DFT results

When hexagonal Ti₃Mo₃Ge₂Si (P6̄2m) (uniaxially strained by +2% along [0001]) is calculated with HSE06 (remark: without LO-TO splitting), the highest optical phonon frequency at Γ is 445 1/cm.
We ran PBEsol on Mg2SnO4 (Cmc21) (at 5 GPa) (remark: without LO-TO splitting) and found that its highest optical phonon frequency at Γ is 703 1/cm.
When monoclinic Rb₂SiF₂Cl₄ (C2/m) is calculated with AM05 (remark: without LO-TO splitting), the highest optical phonon frequency at Γ is 788 1/cm.
We ran rVV10 on trigonal Sn₃S₂Se₂Te₂ (P3m1) (lattice fixed to that of Pt₃S₂Se₂Te₂) (remark: without LO-TO splitting) and found that its highest optical phonon frequency at Γ is 271 1/cm.
When cubic IrPTe (P2₁3) is calculated with PBEsol (remark: without LO-TO splitting), the highest optical phonon frequency at Γ is 379 1/cm.
When rhombohedral VSn₂S₃Se₃ (R3) ((0001) biaxial strain, ε = +2.4%) is calculated with r2SCAN+D3(BJ) (remark: without LO-TO splitting), the highest optical phonon frequency at Γ is 346 1/cm.
We ran r2SCAN on NbCr2C2 (R-3m) (+1.5% uniaxial strain along [1-100]) (remark: without LO-TO splitting) and found that its highest optical phonon frequency at Γ is 609 1/cm.
When monoclinic Ti₃Se₂S₄ (C2/m) (2 GPa) is calculated with rVV10 (remark: without LO-TO splitting), the highest optical phonon frequency at Γ is 350 1/cm.
When hexagonal Ti₂Al (P6₃/mmc) is calculated with HSE06 (remark: without LO-TO splitting), the highest optical phonon frequency at Γ is 369 1/cm.
We ran PET-OMat-S+D3(BJ) (machine-learned potential) on monoclinic BiAsTe₃ (Cm) (remark: without LO-TO splitting) and found that its highest optical phonon frequency at Γ is 200 1/cm.
When tetragonal Li₂AlH₅ (P4/mmm) is calculated with SevenNet-0 (machine-learned potential) (remark: without LO-TO splitting), the highest optical phonon frequency at Γ is 1837 1/cm.
When orthorhombic ordered K₀.₅Li₀.₅CuBr₂ (I222) (uniaxially strained by +0.5% along [010]) is calculated with r2SCAN (remark: without LO-TO splitting), the highest optical phonon frequency at Γ is 302 1/cm.
We ran HSE06 on orthorhombic Ca₃SeC₃ (Cmmm) (uniaxially strained by +1% along [010]) (remark: without LO-TO splitting) and found that its highest optical phonon frequency at Γ is 1674 1/cm.
When BaAu2InSn (I-4m2) is calculated with PET-MAD-S 1.6 (machine-learned potential) (remark: without LO-TO splitting), the highest optical phonon frequency at Γ is 130 1/cm.
When orthorhombic TaW₅ (Cmmm) (3 GPa) is calculated with CHGNet 0.3.0 (machine-learned potential) (remark: without LO-TO splitting), the highest optical phonon frequency at Γ is 129 1/cm.
We ran PBEsol on FeNi2Cu (P4/mmm) (remark: without LO-TO splitting) and found that its highest optical phonon frequency at Γ is 299 1/cm.